Computed values

Compound	Space group	System	Method	Result
Sn2PbSi	P-6m2	-3% uniaxial strain along [0001], other dimensions held	GGA-PBEsol	frequency of the lowest Γ-point optical mode (negative values denote imaginary frequencies) 12.87 1/cm
HfGeO4	I41/amd, no. 141	-	PET-OMat-S (machine-learned potential)	frequency of the lowest Γ-point optical mode (negative values denote imaginary frequencies) 126.3 1/cm; lattice thermal conductivity at room temperature, averaged over x, y and z 11.01 W m-1 K-1; in-plane (⊥ c) lattice thermal conductivity at room temperature 10.19 W m-1 K-1; c-axis component of the lattice thermal conductivity tensor at room temperature 12.64 W m-1 K-1; direction-averaged lattice contribution to the thermal conductivity at room temperature with every element isotopically pure 11.09 W m-1 K-1